DFT (PBEsol) gives the GaInAs2 system at a strain level of −2 percent a mixing energy relative to the binary end members of 20.0 meV per atom.

DFT (PBEsol) gives 40 µm of 4H-SiC, doped to 2e15 cm⁻³ a mixing energy relative to the binary end members of 0.0 meV per atom.

DFT (PBEsol) gives the Ga3InAs4 system at a strain level of −2 percent a mixing energy relative to the binary end members of 17.3 meV per atom.

DFT (PBEsol) predicts that a 2H-AlGaN2 voltage-blocking layer 20 µm thick with 2.2e16 cm-3 doping has a mixing energy relative to the binary end members of 7.9 meV per atom.

DFT (PBEsol) predicts that a 1 µm Al3InAs4 film with a doping density of 1 × 10^15 cm^-3 has a mixing energy relative to the binary end members of 8.6 meV per atom.

DFT (PBEsol) predicts that 16 µm of 2H-GaN, doped to 4e15 cm⁻³ has a mixing energy relative to the binary end members of 0.0 meV per atom.

DFT (PBEsol) gives 20 µm of 4H-AlN, doped to 2e15 cm⁻³ a mixing energy relative to the binary end members of 12.0 meV per atom.

DFT (PBEsol) gives a cubic (3C) C drift region of thickness 32 µm and dopant density 2 × 10^15 cm^-3 a mixing energy relative to the binary end members of 0.0 meV per atom.